binary-encounter-Bethe (BEB) theory on Hartree-Fock orbitals with an ωB97M-V threshold predicts that gaseous CoH(CO)2 (name: dicarbonylhydridocobalt) (remark: not checked against measurements; its ionization threshold is unsure; Hartree-Fock's electronic state may differ from DFT's) has a total electron-impact ionization cross section at 10 eV of 0.108 Å², a total electron-impact ionization cross section at 12 eV of 0.445 Å², a total electron-impact ionization cross section at 15 eV of 1.02 Å², a total electron-impact ionization cross section at 20 eV of 2.17 Å², a total electron-impact ionization cross section at 30 eV of 4.62 Å² and a total electron-impact ionization cross section at 50 eV of 7.03 Å².

PBE0-D3(BJ)//ωB97X-D3(BJ) gives the gas-phase dissociative ionization e⁻ + SiFCl → SiF⁺ + Cl + 2 e⁻ (remark: not checked against measurements) a thermochemical threshold energy at 0 K of 12.12 eV.